{"compound": "NbSnPt2S8", "space_group": "P2/m", "method": "r2SCAN+rVV10", "bulk modulus [GPa]": 44}